HSE06 run on MgZn2N2(11-20) surface (P-3m1), film 5.0 angstroms in thickness finished: theoretical minimum direct band gap = 0.738 eV
r2SCAN run on Sr3FeSn2O9 (P-3m1) finished: a-axis length = 5.636 Å, cell parameter along the c axis = 6.925 Å, theoretical density = 6.102 g/cc, ⟨d_NN⟩ = 2.128 Å, Sr–neighbour distance averaged over the 12 closest atoms = 2.822 Å
r2SCAN+rVV10 run on Ta2Mo2S7Te (P3m1) finished: average DOS within approximately ±0.4 eV of the Fermi level = 0.387 states/eV per atom
r2SCAN+rVV10+SOC run on Pt3Pd2Zn4(0001) surface (P-3m1), film 8.0 angstroms in thickness (remark: doubtful: it includes the strain energy of another functional's geometry) finished: E_surf = 1.93 J/m²
BEEF-vdW run on SrPtIn4(110) surface (Cmcm), film 13.2 angstroms in thickness (remark: doubtful: it includes the strain energy of another functional's geometry) finished: E_surf = 0.68 J/m²
r2SCAN run on MgAg2SiSSe3 (Cm), substitutional mercury on the silver site, substitution level 1/8 finished: a-axis length = 7.989 Å, lattice constant b = 8.091 Å, cell parameter along the c axis = 7.171 Å, ΔV_atom/V_atom = 0.924 %
HSE06 run on FeRhPdZn(110) surface (F-43m), film 4.2 angstroms in thickness finished: average DOS within approximately ±0.2 eV of the Fermi level = 0.339 states/eV per atom, spin polarisation near the Fermi level = -27.98 %, highest spin magnetic moment among all atomic sites = 3.649 μB
r2SCAN+rVV10+SOC run on HfCoSi(001) surface (Pnma), film 3.5 angstroms in thickness finished: workfunction = 3.70 eV
r2SCAN run on HfNbMn2 (Fm-3m) finished: magnetic moment = 0.13 μB/atom
PBEsol run on beta-ZrSi, substitutional lead on the silicon site, substitution level 1/12 finished: substitution energy E_sub = 2.63 eV
HSE06@PBE run on HfSn2S6 (C2/m), ultrathin sheet, 2L finished: theoretical minimum direct band gap = 2.347 eV
SCAN0 run on Li4Ca2MgSi2N6 (C2/m) finished: theoretical largest gap near E_F = 5.663 eV, theoretical occupied-unoccupied gap = 5.663 eV
r2SCAN run on ReAl12 (Im-3) finished: a-axis length = 7.481 Å [observed: a = 7.527 Å (WAl12 type)]
HISS+SOC run on Ba2CaWO6 (Fm-3m), (110) surface, 8.9 Å film finished: IP = 6.78 eV
PBEsol+DMFT run on Mn3RhN (P-4m2) finished: largest paramagnetic-state d-shell local moment at long times = 3.381 μB, max. d-shell μ_inst = 3.587 μB
r2SCAN run on SnBr2 (P63/m) finished: volume = 34.1 Å³ per atom
PBEsol run on CaVO3, (100)-cut slab, around 8 Å in thickness finished: workfunction = 3.74 eV
HSE06 run on Au4Ag3Al(110) surface (P4/mmm), film 10.5 angstroms in thickness finished: theoretical E_gap = 0.00 eV
HSE06 run on Hf3Zr3Ga2O2 (Cm) finished: average DOS within approximately ±0.4 eV of the Fermi level = 0.403 states/eV per atom, formation energy referenced to the Cmcm phases of Zr3GaO and Hf3GaO = 2.184 meV atom⁻¹
PBEsol run on AcOBr (P4/nmm) finished: relative permittivity ε_r (electronic contribution, averaged over directions) = 4.564, zero-frequency electronic refractive index (directional average) = 2.136, n_e − n_o = -0.029
HISS run on Ba2ZnAsSb(100) surface (P21/m), film 14.9 angstroms in thickness (remark: doubtful: it includes the strain energy of another functional's geometry) finished: E_surf = 0.30 J/m²
vdW-DF3-opt2 run on Ta2Nb5 (R-3m), (0001) surface, 19.9 Å film finished: workfunction = 4.15 eV
r2SCAN run on Sc3InC (R-3m) finished: a-axis length = 6.424 Å, cell parameter along the c axis = 7.869 Å
r2SCAN run on KMnSbCl6 (P312), neutral copper interstitial, 27 atoms per supercell, pure elements as reference finished: energy of formation = 1.21 eV
HISS run on FrPbSb(010) surface (C2/m), film 9.2 angstroms in thickness finished: IP = 3.13 eV
BEEF-vdW run on Ge9Si2C (P3m1), neutral germanium vacancy (site 7 of 9), 48 atoms per supercell, pure elements as reference (remark: doubtful: it includes the strain energy of another functional's geometry) finished: energy of formation = 1.35 eV
r2SCAN run on Cd4Hg2SeSTe4 (C222) finished: theoretical density = 6.276 g/cc, ⟨d_NN⟩ = 2.717 Å, a-axis length = 6.403 Å, lattice constant b = 19.00 Å, cell parameter along the c axis = 6.403 Å, S–neighbour distance averaged over the 4 closest atoms = 2.598 Å
PBEsol run on Ti2InAl(110) surface (P4/mmm), film 6.1 angstroms in thickness finished: E_surf = 1.64 J/m²
r2SCAN run on La7Bi3N2 (I4/mmm), neutral Bi-on-La antisite (site 1 of 3), 24-atom cell, from the pure elements finished: energy of formation = 0.19 eV
HSE06 run on Ga6As4PSb (P1) finished: theoretical E_gap = 0.80 eV
vdW-DF3-opt2 run on Hf6Zn7 (R-3m), (10-11) surface, 13.3 Å film (remark: doubtful: it includes the strain energy of another functional's geometry) finished: E_surf = 2.01 J/m²
optB86b-vdW run on Mg3HfZr12 (P4/mmm), neutral interstitial hafnium, 32 atoms per supercell, pure elements as reference (remark: doubtful: it includes the strain energy of another functional's geometry) finished: energy of formation = 3.74 eV